Calculated properties

At the SevenNet-0 (machine-learned potential) level, Sn substituting for Al in AlInGa2O6 (space group R3) (1 in 4) shows a substitution energy of 4.10 eV.

According to GGA-PBE, the (110) surface of Si2N2O (space group Cmc21) (4.7 Å film) has a mean distance to the closest neighbouring atom of 1.642 angstrom, a vertical distance between the film's topmost and bottommost nuclei of 3.116 angstrom and a min. internuclear distance of 1.613 angstrom.

According to revPBE+D3(BJ), HgCdSe2 (11-20) (space group P3m1) (8.7 Å thick layer) (remark: doubtful: it includes the strain energy of another functional's geometry) has a specific surface energy of 0.42 J m-2.

According to PET-OMAD-S (machine-learned potential), a neutral Sn vacancy (3-fold site) in Sn2CGe (space group R3m) (relative to the pure elements, supercell of 28 atoms) has a formation energy E_f of 2.83 eV.